Calculated properties

When an ultrathin sheet of ZrSnSe2S2 is calculated with LDA, the mean nearest-neighbour distance is 2.591 Å, the thickness between the outermost atoms is 3.282 Å, the lattice constant a is 3.608 Å, the b-axis lattice constant is 6.496 Å, the average nearest-neighbor distance around Se (CN = 3) is 2.684 Å and the average nearest-neighbor distance around S (CN = 3) is 2.559 Å.